r2SCAN meta-GGA run on LiCa4(BO3)3 (space group Cc) (remark: without LO-TO splitting) finished: maximum zone-center phonon frequency (no LO-TO splitting) = 1339 1/cm
r2SCAN+rVV10 run on MgP2O6 (space group C2/c) (remark: without LO-TO splitting) finished: maximum zone-center phonon frequency (no LO-TO splitting) = 1351 1/cm
r2SCAN+rVV10 run on GeSbSe2Br (space group R3m) (remark: without LO-TO splitting) finished: maximum zone-center phonon frequency (no LO-TO splitting) = 230 1/cm
r2SCAN meta-GGA run on cubic LiRbSiF₆ (space group F4̄3m) (remark: without LO-TO splitting) finished: maximum zone-center phonon frequency (no LO-TO splitting) = 693 1/cm